Calculated properties

Formula; Space group; Method; Result
CdHgZn4S6; P3m1; hybrid DFT (HSE06); "density ρ 4.866 g/cm^3; average nearest-neighbour interatomic distance 2.390 Å; a-axis lattice constant 3.935 Å; length of lattice vector c 19.52 Å; average nearest-neighbor distance at the 4-coordinate S site 2.423 Å"
GaAlN2 (gallium aluminum nitride); P2/m; DFT-PBEsol; "density ρ 5.852 g/cm^3; average nearest-neighbour interatomic distance 2.054 Å; a-axis lattice constant 5.067 Å; b lattice parameter 2.924 Å; length of lattice vector c 7.165 Å; lattice angle β of the conventional cell 90.02 degrees"